Computed values

crystal & space group & method & result \\
\hline
RhIrZn4Si2 & P-6m2 & r²SCAN & reflectivity at 450 nm 43 %; reflectivity at 550 nm 40 %; reflectivity at 633 nm 46 %; reflectivity at 650 nm 46 % \\
Hf3Rh5 & Pbam & r²SCAN & elastic constant C44 88.9 GPa; elastic constant C55 86.5 GPa; elastic constant C66 52.3 GPa \\
SrTiSiO5 & C2/c & r2SCAN with spin–orbit coupling & hole-band spin splitting 0.00 meV; spin-splitting parameter α of the valence band 0.00 eV Å; spin splitting of the conduction band 0.00 meV; SOC-induced spin-splitting parameter α (conduction band) 0.00 eV Å \\
Ba2Sr3As4 & P2_1/c & r2SCAN+rVV10 & incompressibility 41 GPa \\
Ac2SeF4 & R-3m & r2SCAN with spin–orbit coupling & r2SCAN band gap with spin-orbit coupling 4.11 eV \\
YPt7Ge2 & I4/mmm & r²SCAN & real part of the dielectric function at 633 nm 4.8; imaginary permittivity ε″ at 633 nm 27 \\
C8H5NiS3Se2 & P2_1 & r2SCAN+rVV10 & heat of formation 0.15 eV per atom \\
Co2GeF8 & P-1 & r2SCAN+U & mean combined spin moment of each Co atom and the polarization it induces 3 Bohr magnetons \\
MoGeSi & P4/nmm & r²SCAN & Ge quadrupolar coupling constant CQ (absolute value) 12.8 MHz; max. NQR freq. (Ge) 2.13 MHz; EFG Vzz (Si) -4.25 ×10²¹ V/m²; asymmetry parameter of the electric field gradient at Si 0.00 \\
Au8GaGe2 & P2/m & r²SCAN & resistivity–mean free path product along the worst axis 14.7 ×10⁻¹⁶ Ω m² \\
Ca2In3Sn4 & C2/m & r²SCAN & shear modulus μ 18.7 GPa; elastic modulus (E) 48.6 GPa; Poisson ratio 0.30; ρ 6.14 g/cm3; K 40.2 GPa; AU 0.40 \\
Mg6AuSn & P4/mmm & r²SCAN & spectral extent of optical hyperbolicity 0.00 eV; mean interband ε″ (800–2500 nm) 41 \\
melilite-type Ba2ZnGe2OS6 & - & r2SCAN shifted to the HSE06 gap & refractive index for 589 nm light polarised normal to the c axis 2.15; RI at 589 nm (along c) 2.24 \\
MoNi12Sn3 & P4/mmm & r²SCAN & volume 12.3 Å³/atom \\
SrMgPt2Zn2 & P-3m1 & r²SCAN & electronic DOS at the Fermi energy 0.34 per eV per atom \\
Na2Co3Cl8 & R-3m & r2SCAN+U & n-type DOS effective mass 26 m_0; NC (300 K) 3.4e+21 cm^-3; splitting between the lowest CB and the next like-spin CB 0.00 eV; mh 3.2 m_0; valence-band density-of-states effective mass 3.9 m_0; effective density of states in the valence band at 300 K 1.9e+20 cm^-3 \\